First-principles data

CuPt-ordered In$_{2}$PAs (R3m, No. 160), biaxially strained by -1.5% in the (0001) plane
functional: GFN1-xTB (tight binding)
strain energy per atom: 3.865 meV/atom
average in-plane stress (tensile positive): -1.529 GPa

BaSrZr$_{2}$O$_{6}$ (Amm2, No. 38), biaxially strained by +0.5% in the (001) plane
functional: DFT (PBEsol)
strain energy per atom: 0.593 meV/atom
average in-plane stress (tensile positive): 1.509 GPa

Sn5Ge4Si (Cm), +2% uniaxial strain along [010]
functional: GFN1-xTB (tight binding)
strain energy per atom: 2.023 meV/atom
σ (uniaxial, tension positive): 1.081 GPa

MgPb$_{2}$S$_{2}$Se (Immm, No. 71), biaxially strained by -1.2% in the (001) plane
functional: PET-MAD-S 1.6 (machine-learned potential)
strain energy per atom: 2.308 meV/atom
average in-plane stress (tensile positive): -1.266 GPa

ScMg$_{2}$Se$_{3}$F (P$\bar{6}$m2, No. 187), ε$_{biax}$ = +3% in the (0001) plane, all other strains zero
functional: WC
strain energy per atom: 19.68 meV/atom
average in-plane stress (tensile positive): 5.410 GPa

Zr3Si3N8 (R3), -0.8% uniaxial strain along [0001]
functional: DFT (PBE)
strain energy per atom: 0.771 meV/atom
σ (uniaxial, tension positive): -2.456 GPa

Hg6SSe2Te3 (P3m1), +1.8% shear strain between [0001] and [1-100]
functional: r2SCAN meta-GGA
strain energy per atom: 0.384 meV/atom
τ: 0.212 GPa

Si$_{2}$P$_{2}$O (Cmc2$_{1}$, No. 36), biaxially strained by -1% in the (001) plane
functional: MACE-MPA-0 (machine-learned potential)
strain energy per atom: 1.583 meV/atom
average in-plane stress (tensile positive): -1.373 GPa

orthorhombic TiNiSi, [010] axis strained uniaxially by +1.5%
functional: MACE-MPA-0 (machine-learned potential)
strain energy per atom: 1.277 meV/atom
σ (uniaxial, tension positive): 2.070 GPa

InGaAl2N4 (P3m1), -2% biaxial strain in the (0001) plane
functional: PET-OMat-S+D3(BJ) (machine-learned potential)
strain energy per atom: 11.69 meV/atom
average in-plane stress (tensile positive): -8.165 GPa

InAl$_{2}$P$_{3}$ (Pmm2, No. 25), [010] axis strained uniaxially by +2%
functional: DFT (PBE)
strain energy per atom: 2.997 meV/atom
σ (uniaxial, tension positive): 2.128 GPa

Ge$_{2}$Sb$_{2}$S$_{5}$ (Cm, No. 8), biaxially strained by +1% in the (001) plane
functional: MACE-MPA-0 (machine-learned potential)
strain energy per atom: 0.955 meV/atom
average in-plane stress (tensile positive): 0.597 GPa

ZnSiO$_{3}$ (C2/m, No. 12), [010] axis strained uniaxially by +2%
functional: DFT-LDA
strain energy per atom: 3.608 meV/atom
σ (uniaxial, tension positive): 6.205 GPa

Ag$_{3}$Cu$_{3}$Sn$_{2}$ (Pmm2, No. 25), biaxially strained by +1.5% in the (100) plane
functional: r2SCAN meta-GGA
remark: doubtful
strain energy per atom: 1.776 meV/atom

In$_{6}$As$_{5}$N (P31m, No. 157), ε$_{biax}$ = +2.4% in the (0001) plane, all other strains zero
functional: PET-OMat-S+D3(BJ) (machine-learned potential)
strain energy per atom: 12.50 meV/atom
average in-plane stress (tensile positive): 3.050 GPa

ScNbSi (Fmmm, No. 69), sheared by +1.5% between the [001] and [010] axes
functional: PET-OMAD-S (machine-learned potential)
strain energy per atom: 0.769 meV/atom
τ: 0.959 GPa